Computed values

- GeBi2Te4, 2D sheet: vdW-DF-C09 ionization potential (IP) 5.2 eV
- indium sulfide (In2S3), 2D sheet, at the lattice parameters of Sb2S3: TPSS ionization potential (IP) 6.0 eV